Computed values

harmonic transition-state theory on r2SCAN+rVV10//rev-vdW-DF2 gives Ru(acac)2(CO)2* → Ru(acac)(CO)2* + acac* on Ru(0001)/CH3 (5.0 CH3 per nm²) (1.59 nm² cell, acac: acetylacetonate) (remark: the same calculation in rev-vdW-DF2 missed its lab check on clean surfaces' barriers; may be too fast, as any rise to the separated fragments isn't counted) a base-10 logarithm of the forward reaction rate constant in s⁻¹ at 200 °C of -2.5, a base-10 logarithm of the forward reaction rate constant in s⁻¹ at 300 °C of 0.4 and a base-10 logarithm of the forward reaction rate constant in s⁻¹ at 400 °C of 2.4.
harmonic transition-state theory on r2SCAN+rVV10//rev-vdW-DF2 gives the surface reaction CHCHCHCCCH(ad) → CHCHCHCC(ad) + CH(ad) on Si-terminated MoSi2(10-11) (hexagonal phase) (remark: the same calculation in rev-vdW-DF2 missed its lab check on barriers) a base-10 logarithm of the forward reaction rate constant in s⁻¹ at 200 °C of -2.9, a base-10 logarithm of the forward reaction rate constant in s⁻¹ at 300 °C of 0.0 and a base-10 logarithm of the forward reaction rate constant in s⁻¹ at 400 °C of 2.0.
harmonic transition-state theory on optB88-vdW//rev-vdW-DF2 gives the reaction HI* → H* + I* on Ir(111) precovered with 1.9 (Cp) per nm² (1.61 nm² cell) (remark: the same calculation in rev-vdW-DF2 missed its lab check on clean surfaces' barriers; the layer rearranges into a lower form than its reference; the layer has a lower arrangement that the search missed; counts from the reactant's rearranged layer; the top may be too high, as its layer is in a higher form than the reactant's; the saddle is mainly another motion than the bond's breaking) a base-10 logarithm of the forward reaction rate constant in s⁻¹ at 200 °C of 9.9, a base-10 logarithm of the forward reaction rate constant in s⁻¹ at 300 °C of 10.3 and a base-10 logarithm of the forward reaction rate constant in s⁻¹ at 400 °C of 10.6.
harmonic transition-state theory on r2SCAN+rVV10//rev-vdW-DF2 predicts that CH3CH(CH3)OH(ads) → CH3C(CH3)OH(ads) + H(ads) on Mo(110) at a (CH3)3CN precoverage of 2.9 nm⁻² (1.75 nm² cell) (remark: the same calculation in rev-vdW-DF2 missed its lab check on clean surfaces' barriers; may be too fast, as any rise to the separated fragments isn't counted) has a base-10 logarithm of the forward reaction rate constant in s⁻¹ at 200 °C of -0.3, a base-10 logarithm of the forward reaction rate constant in s⁻¹ at 300 °C of 1.8, a base-10 logarithm of the forward reaction rate constant in s⁻¹ at 400 °C of 3.3 and a log₁₀ of the reaction probability per gas-surface collision at 300 °C, without blocking by the layer of -10.3.
harmonic transition-state theory on r2SCAN+rVV10//rev-vdW-DF2 gives the decomposition of adsorbed Ni(cyclo[CCHCHCHCH])(CH2CHCH2) to adsorbed Ni(CH2CHCH2) and adsorbed cyclo[CCHCHCHCH] on the aluminum-terminated (100) surface of NiAl (remark: the same calculation in rev-vdW-DF2 missed its lab check on barriers; an adsorbate's ring lies on the surface, and has nearly left its metal; the saddle has no imaginary mode on a rigid slab; close to its periodic image, so may depend on the cell's size) a base-10 logarithm of the forward reaction rate constant in s⁻¹ at 200 °C of 5.1, a base-10 logarithm of the forward reaction rate constant in s⁻¹ at 300 °C of 6.5 and a base-10 logarithm of the forward reaction rate constant in s⁻¹ at 400 °C of 7.6.
harmonic transition-state theory on optB88-vdW//rev-vdW-DF2 predicts that the reaction Al(N(CH3)2)F2* → AlF2* + N(CH3)2* on Al/Ru-terminated RuAl(110) (remark: the same calculation in rev-vdW-DF2 missed its lab check on barriers) has a base-10 logarithm of the forward reaction rate constant in s⁻¹ at 200 °C of 6.2, a base-10 logarithm of the forward reaction rate constant in s⁻¹ at 300 °C of 7.3, a base-10 logarithm of the forward reaction rate constant in s⁻¹ at 400 °C of 8.1, a log10 of the backward rate constant in site⁻¹ s⁻¹ at 300 °C and unit coverages of 11.1 and a log10 of the reactive uptake coefficient per gas-surface collision at T = 300 °C of 0.0.
harmonic transition-state theory on rev-vdW-DF2 predicts that the reaction Si3H8* + I* → SiH3SiH2SiH2* + HI* on Si-terminated TaSi2(10-12) precovered with 6.5 I per nm² (1.53 nm² cell) (remark: this method missed its lab check on clean surfaces' barriers; the surface itself rearranges; an adsorbed state may be short-lived; it may split as it lands; the barrier may be too high, as the path starts above the reactants' lowest state; the layer rearranges into a higher form than its reference, and a lower one may exist; the search may have missed a lower arrangement of the layer; a lower path, on which other bonds change too, may exist) has a log10 of the forward rate constant in site⁻¹ s⁻¹ at 200 °C and unit coverages of -11.4, a log10 of the forward rate constant in site⁻¹ s⁻¹ at 300 °C and unit coverages of -7.5 and a log10 of the forward rate constant in site⁻¹ s⁻¹ at 400 °C and unit coverages of -4.7.
harmonic transition-state theory on rev-vdW-DF2 gives Si2Cl6* dissociation to SiCl2SiCl3* + Cl* on the Ni/Si termination of NiSi(111), EtCp-precovered at 1.9 nm⁻² (1.54 nm² cell) (remark: this method missed its lab check on clean surfaces' barriers; the barrier may be too low, as DFT didn't follow the whole path; may be too fast, as any rise to the separated fragments isn't counted) a base-10 logarithm of the forward reaction rate constant in s⁻¹ at 200 °C of 7.5, a base-10 logarithm of the forward reaction rate constant in s⁻¹ at 300 °C of 8.5, a base-10 logarithm of the forward reaction rate constant in s⁻¹ at 400 °C of 9.3 and a log₁₀ of the reaction probability per gas-surface collision at 300 °C, without blocking by the layer of -3.5.